Bi₁₁Sb (#8) by r²SCAN+D4 → formation energy 0.00 eV/atom
Cu₅Ir₃Ni₂ (#81) by GGA-PBE → formation energy 0.05 eV/atom
Bi₄Pt₅Te₂ (#164) by r²SCAN+rVV10 → formation energy -0.28 eV/atom
KSb₅O₁₂ (#8) by r²SCAN → formation energy -1.47 eV/atom